r²SCAN gives Ni3RhAl4 (space group P4/mmm) a Ni root mean square displacement (1D RMSD) at 298 K of 0.078 angstrom, a Rh root mean square displacement (1D RMSD) at 298 K of 0.059 angstrom and an Al root mean square displacement (1D RMSD) at 298 K of 0.069 angstrom.
r2SCAN+rVV10 gives Cs₃Sr₂USe₆ (space group C2/m) a Cs root mean square displacement (1D RMSD) at 298 K of 0.147 angstrom, a Sr root mean square displacement (1D RMSD) at 298 K of 0.110 angstrom, a U root mean square displacement (1D RMSD) at 298 K of 0.089 angstrom and a Se root mean square displacement (1D RMSD) at 298 K of 0.111 angstrom.
r²SCAN gives InAlRuO₆ (space group P3̄1c) an In root mean square displacement (1D RMSD) at 298 K of 0.065 angstrom, an Al root mean square displacement (1D RMSD) at 298 K of 0.066 angstrom, a Ru root mean square displacement (1D RMSD) at 298 K of 0.055 angstrom and an O root mean square displacement (1D RMSD) at 298 K of 0.073 angstrom.
r²SCAN predicts that CoGe₂ (space group I4/mcm) has a Co root mean square displacement (1D RMSD) at 298 K of 0.086 angstrom and a Ge root mean square displacement (1D RMSD) at 298 K of 0.077 angstrom.
r²SCAN gives Ba₃CrO₆ (space group Cmc2₁) a Ba root mean square displacement (1D RMSD) at 298 K of 0.116 angstrom, a Cr root mean square displacement (1D RMSD) at 298 K of 0.117 angstrom and an O root mean square displacement (1D RMSD) at 298 K of 0.154 angstrom.
r²SCAN gives FeNi8 (space group I4/mmm) a Fe root mean square displacement (1D RMSD) at 298 K of 0.063 angstrom and a Ni root mean square displacement (1D RMSD) at 298 K of 0.063 angstrom.
r²SCAN gives Nb₅Si₃ (space group I4/mcm) a Nb root mean square displacement (1D RMSD) at 298 K of 0.055 angstrom and a Si root mean square displacement (1D RMSD) at 298 K of 0.060 angstrom.
r2SCAN+rVV10 gives C₇H₇NO₆Zn (space group C2/c) a N root mean square displacement (1D RMSD) at 298 K of 0.112 angstrom, a H root mean square displacement (1D RMSD) at 298 K of 0.179 angstrom, a Zn root mean square displacement (1D RMSD) at 298 K of 0.115 angstrom, a C root mean square displacement (1D RMSD) at 298 K of 0.113 angstrom and an O root mean square displacement (1D RMSD) at 298 K of 0.143 angstrom.
r²SCAN predicts that ZrS (space group P4/nmm) has a Zr root mean square displacement (1D RMSD) at 298 K of 0.092 angstrom and a S root mean square displacement (1D RMSD) at 298 K of 0.090 angstrom.
r²SCAN predicts that MgRu₂O₆ (space group P3̄1m) has a Mg root mean square displacement (1D RMSD) at 298 K of 0.082 angstrom, a Ru root mean square displacement (1D RMSD) at 298 K of 0.066 angstrom and an O root mean square displacement (1D RMSD) at 298 K of 0.078 angstrom.
r²SCAN gives Li₃GaSiO₅ (space group Pna2₁) a Li root mean square displacement (1D RMSD) at 298 K of 0.103 angstrom, a Ga root mean square displacement (1D RMSD) at 298 K of 0.070 angstrom, a Si root mean square displacement (1D RMSD) at 298 K of 0.067 angstrom and an O root mean square displacement (1D RMSD) at 298 K of 0.082 angstrom.
r2SCAN+U predicts that AlVAsO6 (space group P42nm) has an Al root mean square displacement (1D RMSD) at 298 K of 0.056 angstrom, a V root mean square displacement (1D RMSD) at 298 K of 0.052 angstrom, an As root mean square displacement (1D RMSD) at 298 K of 0.048 angstrom and an O root mean square displacement (1D RMSD) at 298 K of 0.061 angstrom.
r²SCAN predicts that Suzuki phase Li₆MgBr₈ has a Li root mean square displacement (1D RMSD) at 298 K of 0.189 angstrom, a Mg root mean square displacement (1D RMSD) at 298 K of 0.127 angstrom and a Br root mean square displacement (1D RMSD) at 298 K of 0.127 angstrom.
r²SCAN gives LaPO4 (space group Cmcm) a La root mean square displacement (1D RMSD) at 298 K of 0.075 angstrom, a P root mean square displacement (1D RMSD) at 298 K of 0.074 angstrom and an O root mean square displacement (1D RMSD) at 298 K of 0.102 angstrom.
r2SCAN+rVV10 predicts that Ag₂CdSnTe₄ (space group I4̄2m) has an Ag root mean square displacement (1D RMSD) at 298 K of 0.201 angstrom, a Cd root mean square displacement (1D RMSD) at 298 K of 0.163 angstrom, a Sn root mean square displacement (1D RMSD) at 298 K of 0.127 angstrom and a Te root mean square displacement (1D RMSD) at 298 K of 0.147 angstrom.
r²SCAN predicts that defect chalcopyrite ZnGa₂S₄ has a Zn root mean square displacement (1D RMSD) at 298 K of 0.103 angstrom, a Ga root mean square displacement (1D RMSD) at 298 K of 0.092 angstrom and a S root mean square displacement (1D RMSD) at 298 K of 0.093 angstrom.
r2SCAN+rVV10 gives K3Ba2US6 (space group C2/m) a K root mean square displacement (1D RMSD) at 298 K of 0.151 angstrom, a Ba root mean square displacement (1D RMSD) at 298 K of 0.108 angstrom, a U root mean square displacement (1D RMSD) at 298 K of 0.087 angstrom and a S root mean square displacement (1D RMSD) at 298 K of 0.110 angstrom.
r2SCAN+U predicts that MnFeP₄O₁₂ (space group C2/c) has a Mn root mean square displacement (1D RMSD) at 298 K of 0.093 angstrom, a Fe root mean square displacement (1D RMSD) at 298 K of 0.086 angstrom, a P root mean square displacement (1D RMSD) at 298 K of 0.084 angstrom and an O root mean square displacement (1D RMSD) at 298 K of 0.120 angstrom.
r²SCAN predicts that LiH₂PO₃ (space group Pna2₁) has a Li root mean square displacement (1D RMSD) at 298 K of 0.134 angstrom, a H root mean square displacement (1D RMSD) at 298 K of 0.181 angstrom, a P root mean square displacement (1D RMSD) at 298 K of 0.116 angstrom and an O root mean square displacement (1D RMSD) at 298 K of 0.139 angstrom.
r2SCAN+U gives CoIn₂SnO₆ (space group R3) a Co root mean square displacement (1D RMSD) at 298 K of 0.072 angstrom, an In root mean square displacement (1D RMSD) at 298 K of 0.065 angstrom, a Sn root mean square displacement (1D RMSD) at 298 K of 0.059 angstrom and an O root mean square displacement (1D RMSD) at 298 K of 0.075 angstrom.
r²SCAN gives TaNiB₂ (space group Pnma) a Ta root mean square displacement (1D RMSD) at 298 K of 0.048 angstrom, a Ni root mean square displacement (1D RMSD) at 298 K of 0.055 angstrom and a B root mean square displacement (1D RMSD) at 298 K of 0.061 angstrom.
r²SCAN predicts that B1 HfC has a Hf root mean square displacement (1D RMSD) at 298 K of 0.046 angstrom and a C root mean square displacement (1D RMSD) at 298 K of 0.058 angstrom.
r2SCAN+U predicts that FeVSbO6 (space group P42nm) has a Fe root mean square displacement (1D RMSD) at 298 K of 0.063 angstrom, a V root mean square displacement (1D RMSD) at 298 K of 0.058 angstrom, a Sb root mean square displacement (1D RMSD) at 298 K of 0.051 angstrom and an O root mean square displacement (1D RMSD) at 298 K of 0.069 angstrom.
r²SCAN gives LiH2C5O4 (space group P-1) a Li root mean square displacement (1D RMSD) at 298 K of 0.142 angstrom, a H root mean square displacement (1D RMSD) at 298 K of 0.181 angstrom, a C root mean square displacement (1D RMSD) at 298 K of 0.126 angstrom and an O root mean square displacement (1D RMSD) at 298 K of 0.156 angstrom.
r²SCAN gives Sr₃(BO₃)As (space group P6₃/mmc) a Sr root mean square displacement (1D RMSD) at 298 K of 0.090 angstrom, a B root mean square displacement (1D RMSD) at 298 K of 0.078 angstrom, an As root mean square displacement (1D RMSD) at 298 K of 0.095 angstrom and an O root mean square displacement (1D RMSD) at 298 K of 0.093 angstrom.
r²SCAN gives ScIn(BO₃)₂ (space group R3̄) a Sc root mean square displacement (1D RMSD) at 298 K of 0.065 angstrom, an In root mean square displacement (1D RMSD) at 298 K of 0.063 angstrom, a B root mean square displacement (1D RMSD) at 298 K of 0.068 angstrom and an O root mean square displacement (1D RMSD) at 298 K of 0.076 angstrom.
r²SCAN predicts that TiRu₃O₈ (space group Immm) has a Ti root mean square displacement (1D RMSD) at 298 K of 0.075 angstrom, a Ru root mean square displacement (1D RMSD) at 298 K of 0.051 angstrom and an O root mean square displacement (1D RMSD) at 298 K of 0.069 angstrom.
r2SCAN+rVV10 gives Rb₂KTl₃Cl₆ (space group C2/m) a Rb root mean square displacement (1D RMSD) at 298 K of 0.169 angstrom, a K root mean square displacement (1D RMSD) at 298 K of 0.169 angstrom, a Tl root mean square displacement (1D RMSD) at 298 K of 0.178 angstrom and a Cl root mean square displacement (1D RMSD) at 298 K of 0.178 angstrom.
r²SCAN predicts that Ni3Sn-type MoRh₃ has a Mo root mean square displacement (1D RMSD) at 298 K of 0.054 angstrom and a Rh root mean square displacement (1D RMSD) at 298 K of 0.056 angstrom.
r²SCAN gives WRu₃ (space group Pmmn) a W root mean square displacement (1D RMSD) at 298 K of 0.055 angstrom and a Ru root mean square displacement (1D RMSD) at 298 K of 0.053 angstrom.
r2SCAN+U predicts that murdochite-type Ni₆MnO₈ has a Ni root mean square displacement (1D RMSD) at 298 K of 0.062 angstrom, a Mn root mean square displacement (1D RMSD) at 298 K of 0.053 angstrom and an O root mean square displacement (1D RMSD) at 298 K of 0.067 angstrom.
r²SCAN gives Ti₂AlN (space group R3m) a Ti root mean square displacement (1D RMSD) at 298 K of 0.054 angstrom, an Al root mean square displacement (1D RMSD) at 298 K of 0.079 angstrom and a N root mean square displacement (1D RMSD) at 298 K of 0.060 angstrom.